DFT results

formula & case & theory & remark & interlayer binding energy per interface [meV/Å^2] \\
\hline
5-layer WS2 in AbA CaC BcB CaC AcA stacking & registry given bottom first, anions in caps & rev-vdW-DF2 & not checked against measurements; this method probably binds layers somewhat too strongly & 22.63 \\
6-layer stack of BN in Ab Ca Ab Bc Ab Bc stacking & registry given bottom first, anions in caps & optB86b-vdW & not checked against measurements; this method probably binds layers somewhat too strongly & 25.67 \\